Calculated properties

A cobalt substitutional on silicon in 4H-SiC [P6_3mc, hexagonal] (4H phase, h site of the Si sublattice, -2 charge state, spin moment 3 μ_B, excluding scattering by free carriers, isotropic average) was studied in HSE06 (partly with r2SCAN force constants) + T-matrix and Boltzmann transport (remark: the same calculation in r2SCAN missed its lab check on dopants that give free carriers; the defect's scattering is probably a little low; leaves out scattering by the defect's spin or reorientation; from a small supercell, whose images affect the defect strongly), where its lattice thermal conductivity at 300 K (1e17 defects/cm³) equals 470 W/(m K), its lattice thermal conductivity at 300 K (1e18 defects/cm³) equals 456 W/(m K), its lattice thermal conductivity at 300 K (1e19 defects/cm³) equals 380 W/(m K), its lattice thermal conductivity at 300 K (1e20 defects/cm³) equals 224 W/(m K) and its lattice thermal conductivity at 300 K (1e21 defects/cm³) equals 102 W/(m K).